{"formula": "amorphous InGaZnO₄ quenched at 3 K/ps", "case": "O atom (bonded to 1 In, 1 Ga and 1 Zn at 1.81 to 2.16 Å), defect-free, quenched sample 3", "xc": "r2SCAN with semicore states", "remark": "such values missed their lab check; a learned potential made the glass", "¹⁷O quadrupolar coupling constant C_Q [MHz]": 5.44}